Computed values

| compound | symmetry | system | functional | remark | result |
|---|---|---|---|---|---|
| Ti2ON | P-62m | 1 + 1 superlattice | DFT (LDA) | doubtful: it includes the strain energy of another functional's geometry | formation energy -2.65 eV per atom |
| Ta2CSeTe | - | atomically thin sheet, two layers, parallel, Te over C | DFT (LDA) | - | computed band gap 0.00 eV |